DFT results

crystal	system	theory	remark	switching barrier [meV per formula unit]
FE o-phase ZrO₂ (Pca2_1) containing substitutional Al (12.5% of cations, filling adjacent bc cation planes in turn) and compensating O vacancies (3.12% of O sites)	stress-free, Zr28Al4O62 cell, lowest unconstrained path found for polarization reversal in 32 formula units	r2SCAN+rVV10	not checked against measurements; the polar phase is strongly distorted	41.5